Computed values

Task: estimate the PBEsol result for TiSi2C3 [Cmc21].
Answer: atomic volume 11.1 Å^3/atom